First-principles data

## Ta$_{4}$Ru$_{3}$RhGa$_{2}$Al$_{2}$ (Imm2, no. 44)
HSE06 hybrid DFT results
calculated band gap: 0.00 eV

## Ba$_{2}$YS$_{3}$ (barium yttrium sulfide), (10-10) film, about 14 Å thick (on the ordered crystal's own axes)
HSE12s+SOC results
calculated band gap: 0.00 eV

## BeZn$_{2}$STe$_{2}$ (P6$_{3}$mc, no. 186), (10$\bar{1}$0) surface plane, 10.4 Å film
r2SCAN+rVV10+SOC results
CBM depth below vacuum: 3.54 eV

## BaCu$_{2}$P$_{4}$ (barium copper phosphide) (Fddd, no. 70), As$_{\mathrm{P}}$, 1 in 24
WC results
remark: doubtful: it includes the strain energy of another functional's geometry
substitution energy E$_{sub}$: 0.40 eV